Calculated properties

With DFT-LDA, we obtain for a 2D form of ScSbSeTe$_{2}$ (+1% biaxial strain in its plane) a theoretical band gap of 1.0 eV.

With GFN1-xTB (tight binding), we obtain for ordered Hf$_{0.25}$Ti$_{0.75}$O$_{2}$ [#65] (-1.5% biaxial strain in the (010) plane) a volume of 9 Å³ per atom.

Calculations on antifluorite Rb$_{2}$Se with GW (G0W0 from PBE) yield a theoretical band gap of 3.3 eV.

With PET-MAD-S 1.6 (machine-learned potential), we obtain for ordered Sn$_{0.5}$Ge$_{0.5}$S [#123] a lowest optical phonon at the zone centre (negative if imaginary) of -166.4 cm⁻¹.

Calculations on TaVO$_{4}$ [#109] (+1% biaxial strain in the (001) plane) with PET-OMat-S (machine-learned potential) yield a volume of 12 Å³ per atom.

With GGA-PBEsol, we obtain for ordered In$_{0.5}$Al$_{0.5}$N [#123] a shear modulus (Hill average) of 136.7 GPa, a Young's modulus (Hill average) of 337.6 GPa, an elastic constant C11 of 422.3 GPa, an elastic constant C12 of 65.04 GPa and an elastic constant C13 of 148.4 GPa.

With revTPSS, we obtain for InGaAl2Se6 [R3] a theoretical smallest direct gap of 0.668 eV.

Calculations on ordered Cd$_{0.5}$Zn$_{0.5}$S [#186] with GGA-PBEsol (remark: doubtful) yield a static permittivity of 10.